rhombohedral bismuth scandium oxide (space group R3c) | r2SCANh | computed least direct gap 4.41 eV | computed band gap with spin-orbit coupling 3.89 eV | density 7.28 g/cm³ | energy above competing phases 31 meV/atom